At the r²SCAN level, S migration by the vacancy mechanism in alpha-Al2O3 (R-3c) (path: the lowest for long-range travel, on O's site, paired with a vacancy of O, charge +2) (remark: a rival form or path lies close; not checked against measurements) shows a migration energy E_m at ΔV/V_0 = -1.5% (hydrostatic) of 2.441 eV, a migration energy E_m at ΔV/V_0 = +1.5% (hydrostatic) of 2.242 eV, a diffusion barrier at -2% equibiaxial strain in the (001) plane of 2.755 eV, a diffusion barrier at +2% equibiaxial strain in the (001) plane of 1.960 eV, a migration energy at -1% strain under uniaxial stress along [100], most favorable orientation of 2.414 eV and a migration energy at +1% strain under uniaxial stress along [100], most favorable orientation of 2.271 eV.
At the r²SCAN level, interstitial Ni (Ni_i) diffusion in AlN (path: the lowest for long-range travel within one plane, charge +2) (remark: the supercell may bias an open shell's anisotropy; a doubtful electronic state; not checked against measurements) shows a migration energy E_m at ΔV/V_0 = -1.5% (hydrostatic) of 2.005 eV, a migration energy E_m at ΔV/V_0 = +1.5% (hydrostatic) of 1.792 eV, a diffusion barrier at -2% equibiaxial strain in the (001) plane of 1.696 eV, a diffusion barrier at +2% equibiaxial strain in the (001) plane of 1.976 eV, a migration energy at -1% strain under uniaxial stress along [100], most favorable orientation of 1.863 eV and a migration energy at +1% strain under uniaxial stress along [100], most favorable orientation of 1.921 eV.
At the r²SCAN level, migration of the N_O–Va_O pair in rutile SnO2 (path: the lowest for long-range travel along one line, charge +1) (remark: a rival form or path lies close; not checked against measurements) shows a migration energy E_m at ΔV/V_0 = -1.5% (hydrostatic) of 1.954 eV, a migration energy E_m at ΔV/V_0 = +1.5% (hydrostatic) of 2.011 eV, a diffusion barrier at -2% equibiaxial strain in the (001) plane of 1.812 eV, a diffusion barrier at +2% equibiaxial strain in the (001) plane of 2.086 eV, a migration energy at -1% strain under uniaxial stress along [100], most favorable orientation of 1.910 eV and a migration energy at +1% strain under uniaxial stress along [100], most favorable orientation of 1.941 eV.
According to r²SCAN, B migration by the interstitial mechanism in C (Fd-3m) (path: the lowest for long-range travel, charge -1) (remark: a rival form or path lies close; this method missed its lab check) has a migration energy E_m at ΔV/V_0 = -1.5% (hydrostatic) of 4.008 eV, a migration energy E_m at ΔV/V_0 = +1.5% (hydrostatic) of 4.061 eV, an activation energy for migration in the most favorable orientation, (001) biaxial strain of +2% of 3.884 eV, a migration energy at -1% strain under uniaxial stress along [110], most favorable orientation of 4.017 eV and a migration energy at +1% strain under uniaxial stress along [110], most favorable orientation of 3.987 eV.
At the r²SCAN level, interstitial Ar (Ar_i) diffusion in hexagonal La2O3 (No. 164) (path: the lowest for long-range travel within one plane, charge 0) (remark: a rival form or path lies close; not checked against measurements) shows a migration energy E_m at ΔV/V_0 = -1.5% (hydrostatic) of 1.185 eV, a migration energy E_m at ΔV/V_0 = +1.5% (hydrostatic) of 0.631 eV, a diffusion barrier at -2% equibiaxial strain in the (001) plane of 0.276 eV, a diffusion barrier at +2% equibiaxial strain in the (001) plane of 1.429 eV, a migration energy at -1% strain under uniaxial stress along [100], most favorable orientation of 0.745 eV and a migration energy at +1% strain under uniaxial stress along [100], most favorable orientation of 0.872 eV.
According to GGA-PBEsol, Re migration by the vacancy mechanism in fluorite-type CoSi2 (Fm-3m) (path: the lowest for long-range travel, on Co's site, paired with a vacancy of Co) (remark: not checked against measurements) has a migration energy E_m at ΔV/V_0 = -1.5% (hydrostatic) of 2.438 eV, a migration energy E_m at ΔV/V_0 = +1.5% (hydrostatic) of 2.294 eV, an activation energy for migration in the most favorable orientation, (001) biaxial strain of -2% of 2.345 eV, an activation energy for migration in the most favorable orientation, (001) biaxial strain of +2% of 2.271 eV, a migration energy at -1% strain under uniaxial stress along [100], most favorable orientation of 2.352 eV and a migration energy at +1% strain under uniaxial stress along [100], most favorable orientation of 2.315 eV.
At the r²SCAN level, interstitial As (As_i) diffusion in 3C-SiC (No. 216) (path: the lowest for long-range travel, charge +1) (remark: a change of spin could lower the barrier; a rival form or path lies close; not checked against measurements) shows a migration energy E_m at ΔV/V_0 = -1.5% (hydrostatic) of 3.287 eV, a migration energy E_m at ΔV/V_0 = +1.5% (hydrostatic) of 3.551 eV, an activation energy for migration in the most favorable orientation, (001) biaxial strain of -2% of 3.401 eV, an activation energy for migration in the most favorable orientation, (001) biaxial strain of +2% of 3.705 eV, a migration energy at -1% strain under uniaxial stress along [110], most favorable orientation of 3.343 eV and a migration energy at +1% strain under uniaxial stress along [110], most favorable orientation of 3.440 eV.
According to GGA-PBEsol, interstitial B (B_i) diffusion in TiN (path: the lowest for long-range travel) (remark: a rival form or path lies close; not checked against measurements) has a migration energy E_m at ΔV/V_0 = -1.5% (hydrostatic) of 1.303 eV, a migration energy E_m at ΔV/V_0 = +1.5% (hydrostatic) of 1.195 eV, an activation energy for migration in the most favorable orientation, (001) biaxial strain of -2% of 1.241 eV, an activation energy for migration in the most favorable orientation, (001) biaxial strain of +2% of 0.988 eV, a migration energy at -1% strain under uniaxial stress along [100], most favorable orientation of 1.190 eV and a migration energy at +1% strain under uniaxial stress along [100], most favorable orientation of 1.181 eV.
According to r²SCAN, interstitial P (P_i) diffusion in β-Ga2O3 (No. 12) (path: the lowest for long-range travel along one line, charge +3) (remark: a rival form or path lies close; not checked against measurements) has a migration energy E_m at ΔV/V_0 = -1.5% (hydrostatic) of 1.863 eV, a migration energy E_m at ΔV/V_0 = +1.5% (hydrostatic) of 2.130 eV, a diffusion barrier at -2% equibiaxial strain in the (001) plane of 1.571 eV, a diffusion barrier at +2% equibiaxial strain in the (001) plane of 2.449 eV, a migration energy at -1% strain under uniaxial stress along [100] of 1.968 eV and a migration energy at +1% strain under uniaxial stress along [100] of 2.025 eV.
According to r²SCAN, interstitial Cu (Cu_i) diffusion in MgO (path: the lowest for long-range travel, charge +1) (remark: not checked against measurements) has a migration energy E_m at ΔV/V_0 = -1.5% (hydrostatic) of 0.214 eV, a migration energy E_m at ΔV/V_0 = +1.5% (hydrostatic) of 0.177 eV, an activation energy for migration in the most favorable orientation, (001) biaxial strain of -2% of 0.158 eV and a migration energy at -1% strain under uniaxial stress along [110], most favorable orientation of 0.164 eV.
At the GGA-PBEsol level, migration of the Zn_Al–Va_Al pair in Al (path: the lowest for long-range travel) (remark: a rival form or path lies close; this method missed its lab check) shows a migration energy E_m at ΔV/V_0 = -1.5% (hydrostatic) of 0.583 eV, a migration energy E_m at ΔV/V_0 = +1.5% (hydrostatic) of 0.539 eV, an activation energy for migration in the most favorable orientation, (111) biaxial strain of -2% of 0.565 eV, an activation energy for migration in the most favorable orientation, (111) biaxial strain of +2% of 0.504 eV, a migration energy at -1% strain under uniaxial stress along [100], most favorable orientation of 0.552 eV and a migration energy at +1% strain under uniaxial stress along [100], most favorable orientation of 0.524 eV.
According to GGA-PBEsol, Zn migration by the vacancy mechanism in Nb (Im-3m) (path: the lowest for long-range travel, on Nb's site, paired with a vacancy of Nb) (remark: this method makes the host too soft in shear; an unconfirmed saddle; this method missed its lab check) has a migration energy E_m at ΔV/V_0 = -1.5% (hydrostatic) of 0.670 eV, a migration energy E_m at ΔV/V_0 = +1.5% (hydrostatic) of 0.601 eV, an activation energy for migration in the most favorable orientation, (110) biaxial strain of -2% of 0.611 eV, an activation energy for migration in the most favorable orientation, (110) biaxial strain of +2% of 0.597 eV, a migration energy at -1% strain under uniaxial stress along [100], most favorable orientation of 0.649 eV and a migration energy at +1% strain under uniaxial stress along [100], most favorable orientation of 0.646 eV.
According to r²SCAN, interstitial Sn (Sn_i) diffusion in HfO2 (No. 29) (path: the lowest for long-range travel along one line, charge +4) (remark: depends on the cell's size; not checked against measurements) has a migration energy E_m at ΔV/V_0 = -1.5% (hydrostatic) of 2.551 eV, a migration energy E_m at ΔV/V_0 = +1.5% (hydrostatic) of 2.626 eV, a diffusion barrier at -2% equibiaxial strain in the (001) plane of 2.447 eV, a diffusion barrier at +2% equibiaxial strain in the (001) plane of 2.618 eV, a migration energy at -1% strain under uniaxial stress along [100] of 2.571 eV and a migration energy at +1% strain under uniaxial stress along [100] of 2.608 eV.
According to r²SCAN, interstitial Ti (Ti_i) diffusion in GaAs (path: the lowest for long-range travel, charge +1) (remark: this method missed its lab check) has a migration energy E_m at ΔV/V_0 = -1.5% (hydrostatic) of 1.614 eV, a migration energy E_m at ΔV/V_0 = +1.5% (hydrostatic) of 1.454 eV, an activation energy for migration in the most favorable orientation, (001) biaxial strain of -2% of 1.635 eV, an activation energy for migration in the most favorable orientation, (001) biaxial strain of +2% of 1.380 eV, a migration energy at -1% strain under uniaxial stress along [110], most favorable orientation of 1.533 eV and a migration energy at +1% strain under uniaxial stress along [110], most favorable orientation of 1.480 eV.
According to GGA-PBEsol, migration of the Ge_Si–Va_Si pair in C54-TiSi2 (path: the lowest for long-range travel along one line) (remark: a rival form or path lies close; not checked against measurements) has a migration energy E_m at ΔV/V_0 = -1.5% (hydrostatic) of 0.793 eV, a migration energy E_m at ΔV/V_0 = +1.5% (hydrostatic) of 0.755 eV, a diffusion barrier at -2% equibiaxial strain in the (001) plane of 0.791 eV, a diffusion barrier at +2% equibiaxial strain in the (001) plane of 0.757 eV, a migration energy at -1% strain under uniaxial stress along [100] of 0.802 eV and a migration energy at +1% strain under uniaxial stress along [100] of 0.748 eV.
At the r²SCAN level, interstitial Pd (Pd_i) diffusion in Si (path: the lowest for long-range travel, charge 0) (remark: this method missed its lab check) shows a migration energy E_m at ΔV/V_0 = -1.5% (hydrostatic) of 0.190 eV, a migration energy E_m at ΔV/V_0 = +1.5% (hydrostatic) of 0.094 eV, an activation energy for migration in the most favorable orientation, (001) biaxial strain of -2% of 0.234 eV, an activation energy for migration in the most favorable orientation, (001) biaxial strain of +2% of 0.074 eV, a migration energy at -1% strain under uniaxial stress along [110], most favorable orientation of 0.154 eV and a migration energy at +1% strain under uniaxial stress along [110], most favorable orientation of 0.118 eV.